Calculated properties

ErAsTe in Pnma by r²SCAN => mean Bader basin volume V_Bader of Er 15.9 Å³, mean Bader basin volume V_Bader of As 24.2 Å³, mean Bader basin volume V_Bader of Te 34.0 Å³